Simulation summary

a GeSn2N4(010) slab in P2_1/m, monoclinic (6.6 Å thick film) was studied in r²SCAN+D3(BJ) (remark: doubtful: it includes the strain energy of another functional's geometry), where its surface energy σ equals 1.89 J/m2.

Within r²SCAN, a FeGa3(001) slab in P4_2/mnm, tetragonal (9.9 Å thick film) (remark: doubtful: it includes the strain energy of another functional's geometry) is found to have a surface energy σ of 1.98 J/m2.

Within PET-MAD-S 1.6+D3(BJ) (machine-learned potential), an In2AlAsSb2(11-20) slab in P3m1, trigonal (6.7 Å thick film) is found to have a surface energy σ of 0.68 J/m2.

a LiSbTe2(100) slab in P-42_1m, tetragonal (11.0 Å thick film) was studied in rev-vdW-DF2 (remark: doubtful: it includes the strain energy of another functional's geometry), where its surface energy σ equals 0.37 J/m2.

Within PBE, the (0001) surface of WCoAl in P3112 (6.4 Å film) (remark: doubtful: it includes the strain energy of another functional's geometry) is found to have a surface energy σ of 1.59 J/m2.

The (001) surface of Ta2NbSi6 in C222 (13.1 Å film) was studied in SevenNet-0 (machine-learned potential), where its surface energy σ equals 1.56 J/m2.

a LiAgF2(110) slab in I-42d, tetragonal (9.2 Å thick film) was studied in PBEsol (remark: doubtful: it includes the strain energy of another functional's geometry), where its surface energy σ equals 0.31 J/m2.

Within SevenNet-l3i5 (machine-learned potential), a half-Heusler TiNiSi(110) slab (5.9 Å thick film) is found to have a surface energy σ of 1.93 J/m2.